DFT results

* Si4C3Ge (I-42m), uniaxially strained by +0.8% along [001]: r²SCAN average strain perpendicular to the loading direction -0.194 %